DFT (PBEsol) predicts that MgCd3HgSeTe4 [Cm] has a conduction-band effective mass of 0.05 m_e.
DFT (PBEsol) gives a neutral La vacancy in La2AgCu4Ge3 [P-4m2] (30-atom cell) a density of states N(E) averaged over approximately E_F ± 0.4 eV of 0.421 states/eV per atom.
HSE06 hybrid DFT predicts that D019 Ni3In has a density of states N(E) averaged over approximately E_F ± 0.4 eV of 0.328 states/eV per atom, an electron spin polarization in an energy window around E_F of -27.78 % and a maximum site-projected spin moment of 0.738 Bohr magnetons.
DFT (PBEsol) predicts that the (100) face of IrNiSi [#129] (12.2 Å thin film) has a density of states N(E) averaged over approximately E_F ± 0.2 eV of 0.814 states/eV per atom.
r2SCAN+SOC gives the (010) face of BaRu2Ge2 [#70] (13.1 Å thin film) an E_vac − E_F of 3.83 eV.
rVV10 predicts that a neutral H monovacancy (site 3 of 3) in NaH3O2 [#61] (simulation box of 48 atoms) has a total spin magnetic moment of the cell of 1 Bohr magnetons.
HSE06 hybrid DFT gives a neutral Ca-on-Si antisite defect (site 2 of 3) in Ca2RuPt3Si4 [#115] (40-atom supercell, elemental reference states) (remark: doubtful: it includes the strain energy of another functional's geometry) a defect formation energy of 0.81 eV.
SevenNet-l3i5 (machine-learned potential) gives LaYO2Te [#107] a shear modulus (VRH average) of 24.98 GPa, a VRH Young's modulus of 66.33 GPa, an elastic stiffness coefficient c11 of 138.2 GPa, an elastic stiffness coefficient c12 of 49.19 GPa, an elastic stiffness coefficient c13 of 32.29 GPa and an elastic stiffness coefficient c33 of 90.94 GPa.